VWIrPt (space group Pmmm); r2SCAN meta-GGA; Re ε_r at 633 nm wavelength: 7.9; optical dielectric constant (imaginary part, 633 nm): 37
orthorhombic Al2CuNi3 (space group Cmmm); r2SCAN meta-GGA; colour parameter L*: 79; CIELAB red-green coordinate a*: 1; colour coordinate b*: 12; CIE 1976 a,b chroma: 12
cubic Ta2Zr (space group Fd-3m); r2SCAN meta-GGA; EFG tensor eigenvalue V_zz for Zr: 0.00 ×10²¹ V/m²; EFG tensor eigenvalue V_zz for Ta: 3.61 ×10²¹ V/m²; Ta quadrupolar asymmetry parameter η_Q: 0.00; size of the Ta NMR quadrupolar coupling C_Q: 277 MHz; highest pure quadrupole resonance frequency of tantalum: 59.3 MHz
monoclinic TmPm2Tl3Se6 (space group C2/m); r2SCAN+rVV10 shifted to the HSE06 gap (remark: 4f levels left out); theoretical absorption edge offset above E_g: 1.05 eV; direct optical absorption onset E_onset at 10 μm⁻¹: 3.40 eV; linear absorption coefficient (direct transitions, 589 nm): 0.00 per μm; ideal PCE at 0.5 μm absorber thickness (direct transitions only): 5.1 %
orthorhombic IrLa2Ge3 (space group Fmmm); r2SCAN meta-GGA; DOS at E_F: 0.32 per eV per atom
tetragonal Pt3CaAs (space group I4mm); r2SCAN meta-GGA; volume per atom: 18.4 Å^3/atom
hexagonal Sn6Mn6Sc (space group P6/mmm); r2SCAN meta-GGA; volume per atom: 18.7 Å^3/atom
tetragonal GaPtRuHf (space group I-4m2); r2SCAN meta-GGA; free-carrier plasma energy without interband screening: 5.20 eV; minimum unscreened ħω_p over polarizations: 2.07 eV; lowest volume plasmon energy E_p: 17.02 eV; α_s (opaque sample): 45 %; visible transmittance T_vis at a film thickness of 10 nm: 21 %; energy width ΔE of the hyperbolic window: 1.27 eV